Calculated properties

- CsAuTe3 [C2/c]: r²SCAN+rVV10 magnitude of the Au quadrupole coupling constant 562 MHz, maximum gold nuclear quadrupole resonance (NQR) frequency 281 MHz
- CrIrSe4 [P21/c]: r2SCAN magnitude of the Ir quadrupole coupling constant 102 MHz, maximum iridium nuclear quadrupole resonance (NQR) frequency 53.1 MHz
- BaAu2In [P63/mmc]: r2SCAN magnitude of the Au quadrupole coupling constant 334 MHz, maximum gold nuclear quadrupole resonance (NQR) frequency 167 MHz
- Mg3RhIr2In3 [P-62m]: r2SCAN magnitude of the Ir quadrupole coupling constant 20.1 MHz, maximum iridium nuclear quadrupole resonance (NQR) frequency 10.0 MHz
- CrGeOS [P1]: r2SCAN magnitude of the Ge quadrupole coupling constant 76.9 MHz, maximum germanium nuclear quadrupole resonance (NQR) frequency 12.5 MHz, O-site Vzz -7.35 ×10²¹ V/m², asymmetry parameter of the electric field gradient at O 0.66, magnitude of the O quadrupole coupling constant 4.55 MHz, maximum oxygen nuclear quadrupole resonance (NQR) frequency 1.27 MHz
- BaMg10Au2 [Fmmm]: r2SCAN magnitude of the Au quadrupole coupling constant 105 MHz, maximum gold nuclear quadrupole resonance (NQR) frequency 53.9 MHz
- Sc2IrZn [P4/mmm]: r2SCAN magnitude of the Ir quadrupole coupling constant 136 MHz, maximum iridium nuclear quadrupole resonance (NQR) frequency 68.2 MHz
- BaHgSn2Cl8 [P-1]: r²SCAN+rVV10 magnitude of the Hg quadrupole coupling constant 482 MHz, maximum mercury nuclear quadrupole resonance (NQR) frequency 242 MHz
- Ti3Mn2Ir [P4/mmm]: r2SCAN magnitude of the Ir quadrupole coupling constant 209 MHz, maximum iridium nuclear quadrupole resonance (NQR) frequency 104 MHz
- BaAu [Pnma]: r2SCAN magnitude of the Au quadrupole coupling constant 151 MHz, maximum gold nuclear quadrupole resonance (NQR) frequency 82.7 MHz
- La2N [P-3m1]: r²SCAN+rVV10 magnitude of the N quadrupole coupling constant 0.125 MHz, maximum nitrogen nuclear quadrupole resonance (NQR) frequency 0.123 MHz
- CaAu2Sb [Pmmm]: r2SCAN magnitude of the Au quadrupole coupling constant 475 MHz, maximum gold nuclear quadrupole resonance (NQR) frequency 243 MHz
- Ca2BiZrO6 [R3]: r2SCAN magnitude of the Zr quadrupole coupling constant 10.4 MHz, maximum zirconium nuclear quadrupole resonance (NQR) frequency 3.13 MHz
- GdIrCu [Imma]: r2SCAN magnitude of the Ir quadrupole coupling constant 619 MHz, maximum iridium nuclear quadrupole resonance (NQR) frequency 324 MHz
- Rb2HgZrCl6 [R-3]: r²SCAN+rVV10 magnitude of the Hg quadrupole coupling constant 78.7 MHz, maximum mercury nuclear quadrupole resonance (NQR) frequency 39.4 MHz
- YAgAu [Cmcm]: r2SCAN magnitude of the Au quadrupole coupling constant 181 MHz, maximum gold nuclear quadrupole resonance (NQR) frequency 93.3 MHz